Formula & Symmetry & Theory & Result \\
\hline
tetragonal La$_{2}$NiSb$_{4}$ & P$\bar{4}$m2 & r2SCAN+rVV10 & EFG V$_{zz}$ (La) 1.01 ×10²¹ V/m²; EFG asymmetry (La) 0.82; absolute value of eQV_zz/h at the lanthanum nucleus 5.04 MHz; position of the highest-frequency peak in the lanthanum NQR spectrum 1.00 MHz; EFG V$_{zz}$ (Ni) 0.79 ×10²¹ V/m²; EFG asymmetry (Ni) 0.00 \\
triclinic RbCu$_{2}$MoBr$_{8}$ & P$\bar{1}$ & r2SCAN+U+rVV10 & EFG V$_{zz}$ (Rb) 2.76 ×10²¹ V/m²; EFG asymmetry (Rb) 0.89; absolute value of eQV_zz/h at the rubidium nucleus 8.91 MHz; position of the highest-frequency peak in the rubidium NQR spectrum 5.00 MHz; EFG V$_{zz}$ (Cu) -12.6 ×10²¹ V/m²; EFG asymmetry (Cu) 0.11 \\
SrRu2Ga2C & P4/mmm & r2SCAN & EFG V$_{zz}$ (C) 3.62 ×10²¹ V/m²; EFG asymmetry (C) 0.00 \\
Li4RhPdTl2 & P-4m2 & r2SCAN & EFG V$_{zz}$ (Tl) -9.79 ×10²¹ V/m²; EFG asymmetry (Tl) 0.94 \\
triclinic C$_{12}$H$_{8}$AgAsF$_{6}$N$_{4}$S & P$\bar{1}$ & r2SCAN+rVV10 & EFG V$_{zz}$ (Ag) 16.9 ×10²¹ V/m²; EFG asymmetry (Ag) 0.70; EFG V$_{zz}$ (As) 1.05 ×10²¹ V/m²; EFG asymmetry (As) 0.81; absolute value of eQV_zz/h at the arsenic nucleus 7.86 MHz; position of the highest-frequency peak in the arsenic NQR spectrum 4.34 MHz \\
monoclinic Lu(IO$_{3}$)$_{3}$ & P2$_{1}$/c & r2SCAN & EFG V$_{zz}$ (Lu) -12.2 ×10²¹ V/m²; EFG asymmetry (Lu) 0.99; absolute value of eQV_zz/h at the lutetium nucleus 1034 MHz; position of the highest-frequency peak in the lutetium NQR spectrum 198 MHz \\
trigonal TiPd$_{2}$Zn$_{2}$In & P$\bar{3}$m1 & r2SCAN & EFG V$_{zz}$ (In) -15.8 ×10²¹ V/m²; EFG asymmetry (In) 0.00; absolute value of eQV_zz/h at the indium nucleus 295 MHz; position of the highest-frequency peak in the indium NQR spectrum 49.2 MHz \\
tetragonal Ti$_{2}$RhGa & P4/mmm & r2SCAN & EFG V$_{zz}$ (Ti) -2.00 ×10²¹ V/m²; EFG asymmetry (Ti) 0.56; absolute value of eQV_zz/h at the titanium nucleus 11.9 MHz; position of the highest-frequency peak in the titanium NQR spectrum 2.48 MHz; EFG V$_{zz}$ (Rh) 0.36 ×10²¹ V/m²; EFG asymmetry (Rh) 0.00 \\